Simulation summary

Ge on Zr's site next to La on Zr's site in monoclinic ZrO2 in P21/c (charge 0, spin 1/2, about C1 symmetry, nucleus: Zr with 7 O at 2.06 to 2.21 Å, 2.18 Å from the atom with the most spin) was studied in PBEsol on HSE06 geometries (remark: a lower, rearranged state exists; the isotropic part is numerically unsure by about 3 MHz; the isotropic part lacks core polarization), where its isotropic hyperfine parameter a for zirconium-91 equals 5.59 MHz.
A N atom occupying an O lattice site (N_O) in zircon-type ZrSiO4 (charge +2, spin 1/2, about C1 symmetry, nucleus: Zr with 8 O at 2.04 to 2.53 Å, 3.43 Å from the atom with the most spin) was studied in HSE06 (remark: a lower, rearranged state exists; the isotropic part is numerically unsure by about 3 MHz; the isotropic part lacks core polarization), where its isotropic hyperfine parameter a for zirconium-91 equals -3.57 MHz.
Within PBEsol on HSE06 geometries, the N–Zr complex (N_i–Zr_Al) in w-aluminum nitride (charge +1, spin 1/2, about C1 symmetry, nucleus: Zr with 6 N at 2.03 to 2.66 Å, part of the defect, 2.06 Å from the atom with the most spin) (remark: the isotropic part is numerically unsure by about 3 MHz; the isotropic part lacks core polarization) is found to have an isotropic hyperfine parameter a for zirconium-91 of 8.80 MHz.
Within DD-PBE0 on HSE06 geometries, the Zr–Zr complex (Zr_Si–Zr_Si) in low quartz (silicon dioxide) (charge +1, spin 1/2, about C1 symmetry, nucleus: Zr with 4 O at 1.91 to 2.10 Å, part of the defect, 2.1 Å from the atom with the most spin) (remark: the isotropic part is numerically unsure by about 3 MHz; the isotropic part lacks core polarization) is found to have an isotropic hyperfine parameter a for zirconium-91 of 17.9 MHz.
Within PBEsol on HSE06 geometries, Al on Zr's site next to Ta on Hf's site in HfZrO4 in Pc (polar orthorhombic phase, Hf and Zr in alternate (001) planes, charge -1, spin 1/2, about C1 symmetry, nucleus: Zr with 7 O at 2.05 to 2.31 Å, 3.43 Å from the atom with the most spin) (remark: hardly checked against measurements for such a metal; the isotropic part is numerically unsure by about 3 MHz; the isotropic part lacks core polarization) is found to have an isotropic hyperfine parameter a for zirconium-91 of -2.00 MHz.
Within DD-PBE0 on HSE06 geometries, Ti on Hf's site next to Zr on Hf's site in HfO2 in Pca21 (charge -1, spin 1/2, about C1 symmetry, nucleus: Zr with 7 O at 2.04 to 2.30 Å, part of the defect, 3.73 Å from the atom with the most spin) (remark: hardly checked against measurements for such a metal; the isotropic part is numerically unsure by about 3 MHz; the electron may be partly the host's own; the isotropic part lacks core polarization) is found to have an isotropic hyperfine parameter a for zirconium-91 of 1.61 MHz.
Within PBEsol on HSE06 geometries, the H–Zr complex (H_i–Zr_Al) in alpha-aluminum oxide (charge -1, spin 1/2, about C1 symmetry, nucleus: Zr with 1 H at 1.77 Å and 6 O at 2.07 to 2.22 Å, part of the defect and with the most spin) (remark: hardly checked against measurements for such a metal; much of the isotropic part may be the PAW potential's error; the isotropic part is numerically unsure by about 3 MHz; the orbital term is left out, and may be large; the isotropic part lacks core polarization) is found to have an isotropic hyperfine parameter a for zirconium-91 of 103 MHz.